DFT results

(101) surface of α-cristobalite SiO2 with a single-silanol density of 4.9 nm⁻², C atom (in a molecule with no bond to the surface; bonded to O and Co; one of 6 alike) of intact adsorbed dicobalt hexacarbonyl tert-butylacetylene, coverage 0.61 per nm²; r²SCAN ΔSCF on r²SCAN+rVV10 geometries (remark: not checked against measurements; less sure, as electrons probably drifted into a level that the hole pulls down); core-level C 1s binding-energy shift (relative to C bonded to O and Co in gaseous CCTBA, a mean over 6 such atoms): -0.37 eV; final-state (screening) part of the C 1s shift (relative to C bonded to O and Co in gaseous CCTBA, a mean over 6 such atoms): -0.51 eV